Within PBE0-D3(BJ), gaseous OCHCHCO is found to have a nearest-neighbor C-O distance of 1.150 Å, a longest C-O bond length of 1.21 Å, a minimum C–C bond length of 1.320 Å, a longest C-C bond length of 1.46 Å, a nearest-neighbor C-H distance of 1.080 Å and a longest C-H bond length of 1.11 Å.